When dissociative electron attachment to gas-phase GaOCl yielding GaO⁻ + Cl is calculated with CCSD(T)//ωB97X-D3(BJ) (remark: not checked against measurements), the thermochemical threshold energy at 0 K is 1.09 eV.
When Cl-atom loss on electron ionization of gaseous TaCl3(OH) (products: TaCl2(OH)⁺ + Cl + 2 e⁻) is calculated with PBE0-D3(BJ)//ωB97X-D3(BJ) (remark: not checked against measurements), the thermochemical threshold energy at 0 K is 11.44 eV.
When the gas-phase dissociative electron attachment e⁻ + YCl2I → YClI + Cl⁻ is calculated with ωB97M-V//ωB97X-D3(BJ) (remark: not checked against measurements), the thermochemical threshold energy at 0 K is 1.78 eV.
When dissociative electron capture by WO2(NH2)2 in the gas phase giving WO2(NH2) + NH2⁻ is calculated with B2GP-PLYP-D3(BJ)//ωB97X-D3(BJ) (remark: not checked against measurements), the thermochemical threshold energy at 0 K is 3.74 eV.
We ran r2SCAN-D4//ωB97X-D3(BJ) on the gas-phase dissociative ionization e⁻ + TeOBr2 → TeBr2 + O⁺ + 2 e⁻ (remark: not checked against measurements) and found that its thermochemical threshold energy at 0 K is 17.54 eV.
When the gas-phase ion-pair formation e⁻ + ClO3F → ClO3⁺ + F⁻ + e⁻ is calculated with PBE0-D3(BJ)//ωB97X-D3(BJ) (remark: not checked against measurements), the thermochemical threshold energy at 0 K is 10.53 eV.
We ran ωB97M-V//ωB97X-D3(BJ) on H-atom loss on electron ionization of gaseous RuHF3 (products: RuF3⁺ + H + 2 e⁻) (remark: not checked against measurements; a ground state's spin is unsure) and found that its thermochemical threshold energy at 0 K is 13.03 eV.
We ran CCSD(T)//ωB97X-D3(BJ) on the gas-phase dissociative ionization e⁻ + ZnCl2(PH3) → ZnCl(PH3) + Cl⁺ + 2 e⁻ (remark: not checked against measurements) and found that its thermochemical threshold energy at 0 K is 17.50 eV.
When H⁻ production by DEA to gas-phase LaH2(OH) with LaH(OH) as the neutral fragment is calculated with ωB97M-V//ωB97X-D3(BJ) (remark: not checked against measurements), the thermochemical threshold energy at 0 K is 2.20 eV.
We ran r2SCAN-D4//ωB97X-D3(BJ) on Br-atom loss on electron ionization of gaseous SiBr2 (products: SiBr⁺ + Br + 2 e⁻) (remark: not checked against measurements) and found that its thermochemical threshold energy at 0 K is 11.15 eV.
We ran ωB97M-V//ωB97X-D3(BJ) on the electron-induced loss of a singly charged oxygen cation from gas-phase RuO3F2 leaving neutral RuO2F2 and 2 free electrons (remark: not checked against measurements; the double hybrid and the other functionals disagree; spin-contaminated) and found that its thermochemical threshold energy at 0 K is 15.23 eV.
We ran r2SCAN-D4//ωB97X-D3(BJ) on the gas-phase ion-pair formation e⁻ + Hf(SiMe3)Cl3 → Hf(SiMe3)Cl2⁺ (rearranged) + Cl⁻ + e⁻ (remark: not checked against measurements) and found that its thermochemical threshold energy at 0 K is 8.02 eV.